Simulation summary

When SrCu2Al intermetallic (P6_3/mmc, no. 194) is calculated with r²SCAN, the interband imaginary permittivity ε″ at 0.5 eV is 45, the interband imaginary permittivity ε″ at 0.75 eV is 17, the interband imaginary permittivity ε″ at 1 eV is 12, the interband imaginary permittivity ε″ at 1.25 eV is 15, the interband imaginary permittivity ε″ at 1.5 eV is 9.8 and the interband imaginary permittivity ε″ at 2 eV is 7.8.